We ran DD-PBE0 on HSE06 geometries on the Ta–Mg complex (Ta_Hf–Mg_Hf) in baddeleyite-type HfO₂ (charge -2, spin 1/2, about C1 symmetry, nucleus: Hf with 7 O at 2.06 to 2.24 Å, 3.44 Å from the atom with the most spin) and found that its ∫(ρ↑ − ρ↓) dV over the atom's Voronoi cell is 0.011 electrons.